Crystal	Case	Theory	Remark	log10 of the rate constant from the adsorbed state in s⁻¹ at 250 °C
hydroxylated monoclinic HfO2(-111) surface with 2.3 terminal and 2.3 bridging OH groups per nm²	reaction [C6H6N]* + Ru(EtCp)2 → EtCp* + [C6H6N]Ru(EtCp) (Ru(EtCp)2 = bis(ethylcyclopentadienyl)ruthenium) at a full inhibitor layer of aniline (bound by aniline + OH* → C6H6N* + H2O; 4.6 per nm²), less one molecule per cell,, 1.31 nm² supercell, gas pressure 10 Pa	transition-state theory on optB88-vdW//r2SCAN+rVV10	not checked against measurements; from a constrained structure, not a true saddle; with estimated vibrations	-49.4